2H-AgFeO2 was studied in r2SCAN+U, where its net magnetization equals 0.00 Bohr magnetons per atom.
Within DFT (LDA), AlC2Ta3 MAX phase is found to have a net magnetization of 0.00 Bohr magnetons per atom.
Cd3LiPd (space group Cmcm, No. 63) was studied in DFT (r2SCAN), where its computed band gap E_g equals 0.00 eV.
Within DFT (r2SCAN), BeRh2Ti(110) surface (space group Fm-3m, No. 225) is found to have a work function φ of 4.51 eV.
Within DFT (r2SCAN), A-type Ho2O3 (remark: 4f moments left out) is found to have a net magnetization of 0.00 Bohr magnetons per atom.
Cu2MgP2S6 (space group R3, No. 146) was studied in hybrid DFT (HSE06), where its computed band gap E_g equals 3.67 eV.
Within DFT (r2SCAN), a neutral Va_Ca center in CaO5Sr4 (space group I4/m, No. 87) (Ca-rich limit) is found to have a formation enthalpy of 8.47 eV.
Within DFT (r2SCAN), MnNi4(231) surface (space group I4/m, No. 87) is found to have a surface energy of 2.22 J m⁻².